* MgHf2Al3 (P6_3/mmc): r2SCAN ρλ along the worst axis 21.8 ×10⁻¹⁶ Ω m², current spin polarization -5 %
* Hf3Pd2Zn3 (P-62m): r2SCAN ρλ along the worst axis 20.6 ×10⁻¹⁶ Ω m²